First-principles data

Crystal  Space group  Functional  Remark  E_f [eV atom⁻¹]
BaNi2GePb  I4mm  PBE  -  -0.30
TiTa2Al9  Fmmm  PBE  doubtful: it includes the strain energy of another functional's geometry  -0.35
NbP  I4_1md  revPBE  -  -1.01
Co2NiSi6  P-3m1  PBE  -  -0.46
HgCuSTe  P3m1  PBEsol  -  -0.12
AlB3N4  Imm2  WC  doubtful: it includes the strain energy of another functional's geometry  -1.06
CuScSe2  I-42d  PBE+D2  doubtful: it includes the strain energy of another functional's geometry  -0.87
LuTaO4  Cmmm  LAK  -  -3.52
Fe3PtNi3  R3m  r2SCAN  doubtful: it includes the strain energy of another functional's geometry  -0.01
Sn3C3Si2  P3m1  PET-MAD-S 1.6 (machine-learned potential)  -  0.72
Eu2Cu5Si8  P-3m1  PBE+U  -  -0.03
MoAsBr  P-6m2  rSCAN  doubtful: it includes the strain energy of another functional's geometry  -0.02